First-principles data

| Crystal | Space group | System | Theory | D(E) averaged from about 0.4 eV below to about 0.4 eV above EF [states/eV per atom] |
|---|---|---|---|---|
| NiZnAl₄ | I422 | cadmium substituting for zinc, substitution level 1/4 | PBE | 0.378 |